Calculated properties

| Formula | Symmetry | Case | Functional | Median phonon MFP for thermal transport [nm] | Median speed of heat-carrying phonons [km/s] | Median τ_ph (heat carriers) [ps] |
|---|---|---|---|---|---|---|
| orthorhombic BaY2Te4 | Pnma | at 300 K | r²SCAN+rVV10 | 22 | 1.7 | 13 |